First-principles data

Q: What does r2SCAN+rVV10 shifted to the HSE06 gap give for Na4Pu3ScSe8 (R-3m, #166)?
A: The computed optical absorption onset relative to Eg is 0.00 eV, the threshold energy for direct absorption of 10 per micrometer is 2.66 eV, the direct optical absorption coefficient α at λ = 589 nm is 3.3 per μm and the photovoltaic efficiency limit of a 0.5 μm film from direct optical transitions is 22.2 %.

Q: What does r2SCAN+rVV10 shifted to the HSE06 gap give for BiOS2Y (P4/nmm, #129)?
A: The computed optical absorption onset relative to Eg is 0.00 eV, the threshold energy for direct absorption of 10 per micrometer is 1.65 eV and the photovoltaic efficiency limit of a 0.5 μm film from direct optical transitions is 32.8 %.